Task: estimate the r2SCAN result for Ba3BP3O12 (Ibca) (gap: HSE06, wavelength: 589, thickness: 500).
Answer: calculated Kane energy at the minimum direct band gap 0.00 eV

Task: estimate the r2SCAN+U result for AgFe2Mo3O12 (P-1) (gap: HSE06, wavelength: 589, thickness: 30).
Answer: calculated Kane energy at the minimum direct band gap 0.00 eV

Task: estimate the r2SCAN result for hexagonal calcium magnesium hydride Ca₄Mg₃H₁₄ (P-62m) (gap: G0W0, wavelength: 589, thickness: 500).
Answer: calculated Kane energy at the minimum direct band gap 0.12 eV

Q: What does r2SCAN+rVV10 give for monoclinic Sb₄Se₃S₃ (P2₁/m)?
A: The calculated Kane energy at the minimum direct band gap is 0.45 eV.

Q: What does r2SCAN give for tetragonal barium hafnium oxide Ba₂HfO₄ (I4/mmm) (gap: HSE06, wavelength: 589, thickness: 500)?
A: The calculated Kane energy at the minimum direct band gap is 0.51 eV.

Task: estimate the r2SCAN+D4 result for Sb3AsTe6 (Cm).
Answer: calculated Kane energy at the minimum direct band gap 1.34 eV

Q: What does r2SCAN give for orthorhombic MgGe₂O₅ (Pbam)?
A: The calculated Kane energy at the minimum direct band gap is 0.00 eV.

Task: estimate the r2SCAN result for tetragonal Li₂SrGeTe₄ (I-42m) (gap: HSE06, wavelength: 589, thickness: 500).
Answer: calculated Kane energy at the minimum direct band gap 0.00 eV

Task: estimate the r2SCAN+U+rVV10 result for monoclinic MoOBr₃ (P2₁/c).
Answer: calculated Kane energy at the minimum direct band gap 0.00 eV and calculated absorption onset relative to the band gap 0.44 eV

Q: What does r2SCAN give for orthorhombic In₂Mo₃O₁₂ (gap: HSE06, wavelength: 589, thickness: 500)?
A: The calculated Kane energy at the minimum direct band gap is 0.02 eV.

Task: estimate the r2SCAN result for monoclinic lutetium tantalum oxide LuTaO₄ (P2/c).
Answer: calculated Kane energy at the minimum direct band gap 0.48 eV

Q: What does r2SCAN+U give for monoclinic praseodymium copper iron oxide Pr₂CuFeO₆ (P2₁/c) (remark: 4f levels left out)?
A: The calculated Kane energy at the minimum direct band gap is 1.04 eV, the calculated absorption onset relative to the band gap is 0.35 eV, the birefringence value (Δn) at λ = 589 nm is 0.048 and the real part of the complex refractive index at 589 nm is 1.74.